DFT results

We ran DD-r2SCANH with spin-orbit coupling on TlLaSe2 (R-3m) and found that its Eg^dir − Eg (DD-r2SCANH) is 0.50 eV.